[PBEsol+SOC] (10-10) UAu2 surface in P6/mmm, 4.1 Å slab (remark: not the ground state): work function = 4.90 eV
[optB88-vdW] Ti5Cu in Cmmm, (100) surface, 6.0 Å film: work function = 3.99 eV